| Compound | Symmetry | Method | Result |
|---|---|---|---|
| RuLaGe₂ | P2₁/m | PBEsol+DMFT | largest lasting moment of a d shell in the paramagnet 0.063 μB; largest instantaneous moment of a d shell 1.459 μB; mass enhancement of the quasiparticles 1.051 |
| PdNi₃PtY | Imma | SevenNet-0 (machine-learned potential) | formation energy -0.45 eV per atom |